First-principles data

Calculations on a surface W atom (bonded to 10 W, and to Cl of the adsorbate; level with the adsorbate-free surface's top heavy atom; one of 7 alike) beside the adsorbed product of the step MoOCl4 → MoOCl3* + Cl* on clean W(110) surface (coverage 0.88 × 10¹⁴ cm⁻²) with PBEsol ΔSCF on r2SCAN+rVV10 geometries (remark: its lab check passed, but had no case like this; not fully relaxed in its magnetic state; the product may have lower forms) yield a core-level W 4f7/2 binding energy (from the Fermi level, calibrated to one measured line) of 31.24 eV and a core-level W 4f7/2 binding-energy shift (relative to the substrate's own line) of -0.15 eV.